Computed values

DFT (r2SCAN) gives BBaKO₃ in C2/m a computed smallest valence-to-conduction band gap at the same k-point of 4.157 eV. BEEF-vdW predicts that Mg3P2 in P-3m1 has a harmonic mean of the directional hole effective masses of 0.331 m_0, a shear modulus (VRH average) of 27.58 GPa, an E_VRH of 71.96 GPa, an elastic stiffness coefficient c11 of 115.7 GPa and an elastic stiffness coefficient c12 of 53.18 GPa. DFT (r2SCAN) predicts that La₂O₂PPd₂Sb in P4mm (at the lattice parameters of La₂Pd₂PAsO₂) (remark: without LO-TO splitting) has a top zone-centre optical mode of 397 cm-1. hybrid DFT (HSE06) gives HK₂RbTe in P4/mmm a cell volume per atom of 33 Å3/atom.